formula & symmetry & case & method & result \\
\hline
CdI2-type platinum(IV) selenide & - & - & BLYP & DOS near E$_{F}$ (about ±0.2 eV) 0.264 states/eV per atom; mean Fermi speed 4.451 10⁵ m/s \\
LaPtBiO & P4/nmm & - & DFT-r2SCAN & DOS near E$_{F}$ (about ±0.2 eV) 0.437 states/eV per atom \\
cubic La$_{6}$Al$_{2}$O & Fm-3m, no. 225 & - & DFT (LDA) & DOS near E$_{F}$ (about ±0.2 eV) 0.944 states/eV per atom \\
monoclinic ordered TiSi$_{0.5}$Ge$_{0.5}$ & C2/m, no. 12 & -0.5% (100) biaxial strain & DFT-PBEsol & DOS near E$_{F}$ (about ±0.2 eV) 0.525 states/eV per atom; strain energy per atom 0.379 meV atom⁻¹; mean in-plane stress (negative in compression) -0.777 GPa \\